DFT results

Task: estimate the N12-SX result for a (11-20)-oriented Cd2 P2 Ra1 surface [P-3m1] (film thickness 8.8 Å).
Answer: ionization potential 3.89 eV

Task: estimate the GAM result for a neutral tin vacancy (V_Sn) in Ge2 La3 Pd1 Sn3 [P31m] (27-atom cell, μi = μi(pure element)) (remark: doubtful: it includes the strain energy of another functional's geometry).
Answer: formation energy 2.16 eV

Q: What does DFT (LDA) give for germanium incorporated on the carbon sublattice (Ge_C) (site 3 of 3) in C3 Si4 Sn3 [P1] (substitution level 1/9)?
A: The density of states within about 0.4 eV of the Fermi level is 0.161 states/eV per atom.

Q: What does hybrid DFT (HSE06) give for nickel incorporated on the cobalt sublattice (Ni_Co) in Co3 Li2 Nb1 O8 [P6_3mc] (substitution level 1/6)?
A: The computed widest gap near the Fermi level is 1.551 eV, the computed gap between filled and empty levels is 1.551 eV, the net spin moment of the cell is 1 μB and the largest spin moment on one atom is 0.912 μB.